Calculated properties

Within DFT-LDA, a (001)-oriented NbPS surface [Immm, no. 71] (12.0 Å thick film) is found to have a DOS within ~0.2 eV of EF of 0.328 states/eV per atom.
Within GGA-PBE, a (001)-oriented CrB-type calcium monosilicide surface [Cmcm, no. 63] (15.6 Å thick film) is found to have a DOS within ~0.2 eV of EF of 0.268 states/eV per atom.